Zn2Nb2Se5 (P3) by r²SCAN+rVV10 (remark: the magnetic order is undecided) => largest atomic moment 1.52 μB, magnetisation 0.05 T, size of the spin polarisation at Fermi level 46 %, lead of parallel spins over the best other order 0.0 meV per magnetic atom